Formula	Space group	System	Functional	Remark	Result
KSnAs	P63/mmc, No. 194	-	LDA	doubtful	density of states within about 0.2 eV of the Fermi level 0.507 states/eV per atom
HfTiIr2Si4	Pm	-3% uniaxial strain along [010]	rev-vdW-DF2	-	density of states within about 0.2 eV of the Fermi level 0.541 states/eV per atom
NbNiSi	F-43m, No. 216	-	GGA-PBEsol	-	density of states within about 0.2 eV of the Fermi level 0.917 states/eV per atom; mean Fermi velocity 3.178 10⁵ m/s
CuCd4P3	P-6m2, No. 187	at 1 GPa	GGA-PBEsol	-	density of states within about 0.2 eV of the Fermi level 0.294 states/eV per atom
ZrTaCN	P4/mmm	+0.8% uniaxial strain along [001]	LDA	-	density of states within about 0.2 eV of the Fermi level 0.338 states/eV per atom; mean Fermi velocity 8.519 10⁵ m/s
YHfCoNi	Pmc21	+2.4% uniaxial strain along [100], other dimensions held	SCAN	-	density of states within about 0.2 eV of the Fermi level 0.731 states/eV per atom
ZnO	P4/nmm	-	PBEsol+D3	doubtful	density of states within about 0.2 eV of the Fermi level 0.060 states/eV per atom
SnPb2CGe2	P3m1, No. 156	-	r²SCAN	-	density of states within about 0.2 eV of the Fermi level 0.381 states/eV per atom